{"formula": "orthorhombic BaTbCuSeS2", "sg": "Pnma, #62", "xc": "HSE06", "remark": "4f moments left out", "net spin moment [Bohr magnetons per atom]": 0.00}